DFT results

We ran WC on hcp La (space group P63/mmc) (started as hcp) and found that its bulk modulus B0 is 27 GPa. Experimentally, La (dhcp, P63/mmc) has a bulk modulus of 24.3 GPa. When triclinic MgCa2H4Sb2O10 (space group P-1) is calculated with MACE-MPA-0 (machine-learned potential), the bulk modulus B0 is 43 GPa. When tetragonal ZrAl2MgO6 (space group P4/mmm) is calculated with SevenNet-0 (machine-learned potential), the bulk modulus B0 is 206 GPa. When trigonal PbSi5 (space group P3m1) is calculated with GGA-PBEsol, the bulk modulus B0 is 72 GPa. When A15 Nb3Si (space group Pm-3n) is calculated with PET-OMat-S (machine-learned potential), the bulk modulus B0 is 173 GPa. When orthorhombic SnPb3S4 (space group Cmmm) is calculated with GGA-PBEsol, the bulk modulus B0 is 60 GPa. We ran GGA-PBE on ZnSnO3 (space group R-3) (on the lattice of ZnGeO3) and found that its bulk modulus B0 is 281 GPa. When cubic Pt2Ni (space group Fm-3m) is calculated with GGA-PBE, the bulk modulus B0 is 181 GPa. When trigonal BAlAsSb (space group P3m1) is calculated with PET-MAD-S 1.6 (machine-learned potential), the bulk modulus B0 is 78 GPa. We ran MACE-MPA-0 (machine-learned potential) on rhombohedral Zn7S4Se3 (space group R3m) and found that its bulk modulus B0 is 63 GPa. We ran PET-OMat-S (machine-learned potential) on antifluorite Na2Te and found that its bulk modulus B0 is 20 GPa. We ran PET-OMat-S (machine-learned potential) on hexagonal Ni6WTa (space group P-6m2) and found that its bulk modulus B0 is 236 GPa. We ran GGA-PBEsol on cubic ZnRbF3 and found that its bulk modulus B0 is 79 GPa. We ran SevenNet-0 (machine-learned potential) on orthorhombic HfGe2SiO8 (space group Pmmm) and found that its bulk modulus B0 is 220 GPa. When B2 HgLi is calculated with MACE-MPA-0 (machine-learned potential), the bulk modulus B0 is 29 GPa. We ran SevenNet-0 (machine-learned potential) on monoclinic Zn2GeSiN4 (space group Pc) and found that its bulk modulus B0 is 176 GPa. We ran GFN1-xTB (tight binding) on monoclinic Sn11Si (space group Cm) and found that its bulk modulus B0 is 56 GPa. We ran SevenNet-l3i5 (machine-learned potential) on orthorhombic PdNi3 (space group Pmmn) and found that its bulk modulus B0 is 192 GPa. When trigonal Te is calculated with PBE+D3, the bulk modulus B0 is 36 GPa. When Te (P3121) is measured, the bulk modulus is 23 GPa (measurement temperature between 1 and 300 K). When CdSe (space group Fm-3m) is calculated with GGA-PBE, the bulk modulus B0 is 61 GPa. Experiment gives CdSe (Fm-3m) a bulk modulus of 74 GPa (6-coordinate, high-pressure phase). When rhombohedral Pb3Ru4Si (space group R3) is calculated with PET-OMat-S (machine-learned potential), the bulk modulus B0 is 113 GPa. We ran MACE-MPA-0+D3(BJ) (machine-learned potential) on KLaHf2O6 (space group Pmm2) and found that its bulk modulus B0 is 154 GPa. We ran PET-OMat-S (machine-learned potential) on orthorhombic NiPtFe2 (space group Cmmm) and found that its bulk modulus B0 is 181 GPa. We ran SCAN on WZ InP and found that its bulk modulus B0 is 69 GPa. Measurements on InP (zincblende, F-43m) find a bulk modulus of 71.1 GPa (300 K, derived from measured elastic constants, ultrasonic wave velocity).